{"compound": "Zn3P2", "space_group": "Pn-3m", "method": "MACE-MPA-0 (machine-learned potential)", "energy of formation [eV per atom]": -0.01, "lab value": "Zn3P2 (P42/nmc): formation enthalpy = -38 kcal/mol (298 K)"}
{"compound": "Co2Al6B4O17", "space_group": "Cm", "method": "PBE+U", "energy of formation [eV per atom]": -2.97}
{"compound": "Cu6B2C3O3", "space_group": "Pmm2", "method": "MACE-MPA-0 (machine-learned potential)", "energy of formation [eV per atom]": 0.07}
{"compound": "CoZnO₂", "space_group": "Cm", "method": "BLYP", "energy of formation [eV per atom]": -1.23}